Simulation summary

[r2SCAN meta-GGA] amorphous InGaZnO4 of low density (4.75 g/cm³), Ga atom (bonded to 4 O; 3.39 Å from the defect) at interstitial H (charge -1; as a hydroxyl; nearest metals Ga at 2.4 Å, Zn at 2.6 Å, In at 2.8 Å, Zn at 3.3 Å and Zn at 3.4 Å) (remark: not checked against measurements; a learned potential made the glass; metals trap two of the electrons, and in HSE06 such forms are almost never as stable as charge +1; includes a lasting rearrangement of the glass; without the cell's charged background, about 0.2 eV higher per unit of positive charge; with the core hole its sign may differ): initial-state Ga 1s core-level binding energy shift relative to the Ga average in the defect-free film = -0.33 eV, initial-state contribution to the Ga 1s binding energy shift, referenced to the same atom with no defect present = 0.03 eV
[r²SCAN on r²SCAN+rVV10 geometries] amorphous SiO₂ with 4.1 OH groups/nm², surface O atom (bonded to Si, and to S of the adsorbate; 2.3 Å below the adsorbate-free surface's top heavy atom) beside adsorbed atomic S, surface coverage 0.69 nm⁻² (remark: one small patch, and a learned potential made the glass; the surface is metastable, as it has a lower form; a bond of the surface opens): initial-state Bader charge of O (no core hole) = -1.35 e, final-state Bader charge of O, including the core-hole charge = -0.80 e